With r2SCAN, we obtain for hexagonal YNi₃Si₂ (yttrium nickel silicide) in P6₃/mmc, no. 194 a plasma frequency of 4.95 eV, a rms Fermi velocity of 4.78 ×10⁵ m/s, a resistivity times mean free path of 10.7 ×10⁻¹⁶ Ω m², a lowest plasma frequency of 2.63 eV, a highest plasma frequency of 5.77 eV and a resistivity times mean free path along best axis of 8.42 ×10⁻¹⁶ Ω m².
Calculations on tetragonal Cs₂MnI₅ (cesium manganese iodide) in P4/mmm, no. 123 with r²SCAN+U+rVV10 yield a states at Fermi level with spin-orbit coupling of 0.37 per eV per atom.